Computed values

Calculations on Br6Ca2Sr (C2/m) with r2SCAN yield a r2SCAN gap without the coupling of 4.98 eV.

Calculations on Cl2Cs6F3H (C2/m) with r2SCAN yield a r2SCAN gap without the coupling of 3.71 eV.

Calculations on H5Li7N4 (Pna2_1) with r2SCAN yield a r2SCAN gap without the coupling of 2.98 eV.

With r2SCAN, we obtain for Ba2BiS5Tl (Cmc2_1) a r2SCAN gap without the coupling of 0.79 eV.

With r2SCAN, we obtain for Ag3Br8MgNa3 (R-3m) a r2SCAN gap without the coupling of 3.09 eV.

With r2SCAN, we obtain for H12MoN4O4Pd (I4_1/amd) a r2SCAN gap without the coupling of 3.49 eV.

Calculations on Rb2MoO4 (C2/m) with r2SCAN yield a r2SCAN gap without the coupling of 4.89 eV.

Calculations on F6SrZr (Cmme) with r2SCAN yield a r2SCAN gap without the coupling of 7.19 eV.